DFT results

| Crystal | System | Method | Remark | Fluorine–carbon bond length [Å] | Height relative to the topmost heavy atom of the surface before adsorption [Å] |
|---|---|---|---|---|---|
| bare (101) surface of anatase TiO2 | F atom (bonded to C; one of 4 alike) of intact adsorbed hexafluorobutadiene, coverage 0.86 per nm² | r2SCAN+rVV10 | at best metastable, as a reacted form is lower | 1.30 | 3.1 |
| amorphous Si3N4 with 4.3 NH2 and 4.3 NH per nm² | F atom (in a molecule with no bond to the surface; bonded to C; one of 6 alike) of intact adsorbed hexafluoroacetylacetone (enol), coverage 0.86 per nm² | r2SCAN+rVV10 | one small patch, and a learned potential made the glass; the surface is metastable, as it has a lower form; at best metastable, as a reacted form is lower | 1.35 | 1.7 |
| aminated m-HfO2(001) with 3.8 bridging NH2/nm² and 3.8 bridging OH/nm² | F atom (in C5HF6O2; bonded to C; one of 6 alike) of reacted hexafluoroacetylacetone (enol) (split into C5HF6O2 (on Hf) and H (on O)), coverage 0.95 per nm² | r2SCAN+rVV10 | the surface is metastable, as it has a lower form; other products may be lower | 1.34 | 5.4 |